[r2SCAN+rVV10] Ga/Cl co-substituted TiO₂ (α-PbO₂ type, 8 f.u., 1 Ga replacing Ti and 1 Cl replacing O), relaxed to zero stress, lowest-energy configuration sampled, SG P1 (remark: not checked against measurements; the α-PbO2-type cell's phonons weren't tested): avg. bond distance for Ti = 1.924 Å, ECoN(Ti) = 4.9, avg. bond distance for Ga = 1.966 Å, ECoN(Ga) = 5.4
[r2SCAN+rVV10] monoclinic (P21/c) Hf0.5Zr0.5O2 with La on 6.25% of the cation sites and Ta on 6.25% of the cation sites, stress-free, one quasi-random Hf14Zr14La2Ta2O64 cell: mean net Bader charge of La = 2.14 e, mean net Bader charge of Hf = 2.72 e, mean net Bader charge of Zr = 2.68 e, mean net Bader charge of Ta = 3.03 e, mean net Bader charge of O = -1.34 e
[HSE06 at r2SCAN's lattice] sinoite (disilicon dinitride oxide), pair made of an O monovacancy and H at an interstitial site, charge state -2, C1 symmetry: H–Si bond length at the defect = 1.556 Å
[ωB97M-V//ωB97X-D3(BJ)] gas-phase dissociation TeH(SiMe3)⁻ → Te(SiMe3) + H⁻ (remark: not checked against measurements; the ion is at best metastable): energy change on dissociation at 0 K = 1.67 eV